Simulation summary

We ran hybrid DFT (HSE06) on a N-on-B antisite defect next to a N-on-B antisite defect (N(B)–N(B)) in hexagonal BN (at the measured lattice, charge -1, spin 1/2, about C1 symmetry, nucleus: B with 3 N at 1.43 to 1.45 Å, 2.43 Å from the atom with the most spin) (remark: a lower, rearranged state exists; in a test radical the isotropic part was over 25% off the all-electron value) and found that its isotropic ¹¹B hyperfine coupling constant is 17.1 MHz and its dipolar hyperfine coupling T of ¹¹B (A∥ = a_iso + 2T) is 2.10 MHz.